{"compound": "CuIn5Te8", "space_group": "P-4", "method": "r²SCAN+rVV10", "theoretical density [g/cm³]": 5.81, "ΔE vs. competing phases [meV per atom]": 8, "atomization energy per atom [eV atom⁻¹]": 3.07}
{"compound": "Si2(CN2)N2", "space_group": "Pba2", "method": "r²SCAN+rVV10", "theoretical density [g/cm³]": 2.32, "ΔE vs. competing phases [meV per atom]": 96, "atomization energy per atom [eV atom⁻¹]": 6.03}
{"compound": "AgZnInSe3", "space_group": "I-42d", "method": "r²SCAN+rVV10", "theoretical density [g/cm³]": 5.65, "ΔE vs. competing phases [meV per atom]": 15, "atomization energy per atom [eV atom⁻¹]": 3.19}
{"compound": "α-BiTaO4", "method": "r²SCAN+rVV10", "theoretical density [g/cm³]": 9.19, "ΔE vs. competing phases [meV per atom]": -32, "atomization energy per atom [eV atom⁻¹]": 6.19, "experimental value": "BiTaO4 (phase not stated): density = 9.149 g/cm³ (from XRD lattice parameters)"}
{"compound": "BaCuSiTe3", "space_group": "Pc", "method": "r²SCAN+rVV10", "theoretical density [g/cm³]": 5.46, "ΔE vs. competing phases [meV per atom]": 14, "atomization energy per atom [eV atom⁻¹]": 3.90, "experimental value": "BaCuSiTe3 (monoclinic): density = 5.444 g/cm³ (from X-ray cell)"}
{"compound": "Ca6ZnMnO8", "space_group": "P4/mmm", "method": "r²SCAN+U", "theoretical density [g/cm³]": 3.92, "ΔE vs. competing phases [meV per atom]": 66}
{"compound": "Mg2Ir6B", "space_group": "Fm-3m", "method": "r2SCAN", "theoretical density [g/cm³]": 16.04, "ΔE vs. competing phases [meV per atom]": 43, "atomization energy per atom [eV atom⁻¹]": 6.13, "density of states at the Fermi level [per eV per atom]": 0.71}
{"compound": "NaCl-type SnS", "method": "r²SCAN+rVV10", "theoretical density [g/cm³]": 5.19, "atomization energy per atom [eV atom⁻¹]": 3.70, "density of states at the Fermi level [per eV per atom]": 0.01, "experimental value": "SnS (Pnma): cohesive energy = 682 kJ/mol (heats of formation); SnS (orthorhombic, Pnma): density = 5.2 g/cm³"}
{"compound": "NiCd", "space_group": "Fd-3m", "method": "r2SCAN", "theoretical density [g/cm³]": 9.33, "ΔE vs. competing phases [meV per atom]": 15, "atomization energy per atom [eV atom⁻¹]": 2.87, "density of states at the Fermi level [per eV per atom]": 0.60}
{"compound": "Rb2Cu9CdV6O26", "space_group": "Pm", "method": "r²SCAN+U", "theoretical density [g/cm³]": 4.79, "ΔE vs. competing phases [meV per atom]": 11}
{"compound": "Rb2C2O4", "space_group": "Pbam", "method": "r2SCAN", "theoretical density [g/cm³]": 3.35, "ΔE vs. competing phases [meV per atom]": 29, "atomization energy per atom [eV atom⁻¹]": 5.18}
{"compound": "Sc3AlO6", "space_group": "Cmc2_1", "method": "r2SCAN", "theoretical density [g/cm³]": 3.94, "ΔE vs. competing phases [meV per atom]": 73, "atomization energy per atom [eV atom⁻¹]": 6.92}